Computed values

| Compound | Symmetry | Case | Method | Remark | Surface energy γ [J/m2] |
|---|---|---|---|---|---|
| PdTeI(001) slab | P42/mmc, tetragonal | film thickness 8.4 Å | DFT-LDA | doubtful: it includes the strain energy of another functional's geometry | 0.4 |